r²SCAN+D3(BJ) gives Mo3S3Se2Te [#8] (-1.5% biaxial strain in the (001) plane) a ΔE vs. the undeformed cell of 6.705 meV atom⁻¹ and an average in-plane stress (tensile positive) of -3.649 GPa. HSE predicts that BaMgPtO3 [#12] has a computed lowest direct band-gap energy E_dir of 2.922 eV. r²SCAN+D3(BJ)-ATM predicts that ScTaO4 [I41/a] has an electron effective mass of 1.65 m0. r²SCAN predicts that hcp Cd [P63/mmc] (at 3 GPa) has a lowest zone-centre optic mode frequency (negative when imaginary) of 41.34 cm⁻¹, a phonon contribution to the basal-plane electrical resistivity at 300 K of 7.763 μΩ-cm, a phonon resistivity ρph parallel to c at T = 300 K of 11.88 μΩ-cm, an electron-phonon mass enhancement parameter λ of 0.527 and a 300 K electron mean free path of 14.75 nm. As measured, Cd (P63/mmc) at ambient pressure has a resistivity of 6.8 μΩ cm (in the basal plane, 298 K). As measured, Cd (hcp, P63/mmc) at ambient pressure has an electron–phonon coupling constant of 0.38. As measured, Cd (hexagonal, P63/mmc) at ambient pressure has a resistivity of 7.79 μΩ cm (single crystal, along c, 273 K).